Calculations on interstitial O diffusion in AlTiN2 [#141] (stable configuration: substitutional O on the N sublattice plus the ejected N atom) with RPBE on rescaled r2SCAN geometries (remark: not checked against measurements; by separate channels that join only at a higher energy) yield a migration energy Em within the (001) plane excluding ZPE of 2.16 eV and a diffusion barrier in the (001) plane with r2SCAN zero-point correction of 2.15 eV.